Simulation summary

We ran transition-state theory on optB88-vdW//r2SCAN+rVV10 on the reaction O-[C10H23Si]* + Ru(EtCp)2 → O-Ru(EtCp)* + [C10H23Si]EtCp (Ru(EtCp)2 = bis(ethylcyclopentadienyl)ruthenium) at a full inhibitor layer of (dimethylamino)dimethyl(octyl)silane (bound by SiMe2(nOct)(NMe2) + H* → SiC10H23* + C2H7N; 0.7 per nm²) on methyl-functionalized amorphous SiO$_2$ (model of SiOCH) with 2.8 Si-CH$_3$/nm² and 1.4 OH/nm² (1.45 nm² cell, gas at 10 Pa) (remark: not checked against measurements; a higher saddle may lie on the way; from a constrained structure, not a true saddle; one patch of a glass that a learned potential made; the slab may have a lower form; with estimated vibrations) and found that its log10 of the net rate per site in s⁻¹ at 150 °C, ignoring competing reactions is -39.2, its log10 of the net rate per site in s⁻¹ at 250 °C, ignoring competing reactions is -30.8 and its log10 of the net rate per site in s⁻¹ at 350 °C, ignoring competing reactions is -25.1.
We ran transition-state theory on optB88-vdW//r2SCAN+rVV10 on the reaction [C3H6Cl2Si]H* + RuO4 → [C3H6Cl2Si]ORuO2(OH)* at a full inhibitor layer of trichloro(propyl)silane (bound by Si(nPr)Cl3 + H* → SiC3H7Cl2* + HCl; 2.6 per nm²) on amorphous Si$_3$N$_4$ surface with 4.3 NH$_2$ nm⁻² and 4.3 NH nm⁻² (1.16 nm² cell, gas at 10 Pa) (remark: not checked against measurements; its edge-sharing tetrahedra may be unusually reactive; one patch of a glass that a learned potential made; the slab has a lower form; with estimated vibrations) and found that its log10 of the net rate per site in s⁻¹ at 150 °C, ignoring competing reactions is -6.8, its log10 of the net rate per site in s⁻¹ at 250 °C, ignoring competing reactions is -5.5 and its log10 of the net rate per site in s⁻¹ at 350 °C, ignoring competing reactions is -6.0.